{"formula": "the gas-phase ion-pair formation e⁻ + SiMe(SH) → SiMe⁺ + SH⁻ + e⁻", "xc": "ωB97M-V//ωB97X-D3(BJ)", "remark": "not checked against measurements", "thermochemical threshold energy at 0 K [eV]": 8.38}